Simulation summary

* Ga5Al2P3Sb4 (R3m, #160), +2% biaxial strain in the (0001) plane: r2SCAN lattice constant a 4.225 Å, lattice constant c 70.43 Å, density 4.495 g/cm³, mean distance to the nearest neighbour 2.497 Å, shortest distance from Sb to its first shell of neighbours 2.611 Å, longest distance from Sb to its first shell of neighbours 2.656 Å
* HfPtO4 (Cmmm, #65): SevenNet-l3i5 (machine-learned potential) bulk modulus 229 GPa
* PbInAsSe (R3m, #160), on the lattice of CdInAsSe: r2SCAN density of states within about 0.2 eV of the Fermi level 0.151 states/eV per atom, mean Fermi velocity 3.580 10⁵ m/s
* Ba2CoB2O6 (R-3m, #166): LDA (remark: doubtful: the average over energy may be far from the value at the Fermi level itself, and can even change the other way) density of states within about 0.4 eV of the Fermi level 0.350 states/eV per atom